## Cu<sub>2</sub>MnZrF<sub>8</sub> (space group No. 82)
DFT (r2SCAN) results
magnetic moment: 0.4 μB/atom

## Fe (space group No. 229), spins alternating (001) planes
DFT (LDA) results
magnetic moment: 0.0 μB/atom
experiment: Fe (Im-3m): saturation moment per atom 2.22 μB (bulk)

## Fe9CoPt2 (space group P2/m), +2.4% shear strain between [001] and [010]
DFT-PBEsol results
magnetic moment: 2.2 μB/atom

## Fe4Co3Ni (space group Cmmm), -0.75% uniaxial strain along [010]
DFT-PBEsol results
magnetic moment: 2.1 μB/atom

## EuSnN<sub>2</sub> (space group No. 156), +1.6% biaxial strain in the (0001) plane
DFT-PBEsol results
magnetic moment: 1.6 μB/atom

## AgCrF<sub>5</sub> (space group No. 14)
DFT (r2SCAN) results
magnetic moment: 0.3 μB/atom

## hexagonal MnTe
MS2 results
magnetic moment: 0.0 μB/atom

## MnB2 (space group P6/mmm)
PW91 results
remark: not the ground state
magnetic moment: 0.6 μB/atom
experiment: saturation moment per atom 0.0833 μB (AlB2 type, bulk magnetic measurements)

## CrMoNi<sub>6</sub> (space group No. 25)
DFT-PBE results
magnetic moment: 0.2 μB/atom

## FeCo<sub>3</sub>PdNi<sub>3</sub> (space group No. 115), +2.4% uniaxial strain along [001]
DFT (LDA) results
magnetic moment: 1.2 μB/atom

## MnS<sub>2</sub> (space group No. 227)
rev-vdW-DF2 results
magnetic moment: 0.9 μB/atom

## Ni<sub>2</sub>S<sub>3</sub>O<sub>9</sub> (space group No. 176)
PBE+U results
magnetic moment: 0.0 μB/atom